harmonic transition-state theory on RPBE//rev-vdW-DF2 predicts that H loss from adsorbed CH₃CH₂OH to give CH₃CH₂O* and H* on Ru(0001) after preadsorption of 1.9 C5H5 per nm² (1.59 nm² cell) has a log10 of the backward rate constant in s⁻¹ (300 °C, per site at unit coverages) of 4.5.
harmonic transition-state theory on r²SCAN+rVV10//rev-vdW-DF2 predicts that the reaction MoHCp(CO)* → MoCp(CO)* + H* on Mo(110) (remark: the same calculation in rev-vdW-DF2 missed its lab check on barriers; close to its periodic image, so may depend on the cell's size) has a log10 of the backward rate constant in s⁻¹ (300 °C, per site at unit coverages) of 10.1.
harmonic transition-state theory on r²SCAN+rVV10//rev-vdW-DF2 gives H atom transfer from adsorbed CHOH to the Si-terminated (112) surface of tetragonal MoSi₂, leaving HCO* (remark: the same calculation in rev-vdW-DF2 missed its lab check on barriers) a log10 of the backward rate constant in s⁻¹ (300 °C, per site at unit coverages) of 0.6.
harmonic transition-state theory on RPBE//rev-vdW-DF2 gives the reaction SiBr* + H* → HBr* + Si* on Si-terminated C54-TiSi2(111) (remark: the surface itself rearranges; only an estimate, as no saddle converged) a log10 of the backward rate constant in s⁻¹ (300 °C, per site at unit coverages) of 7.9.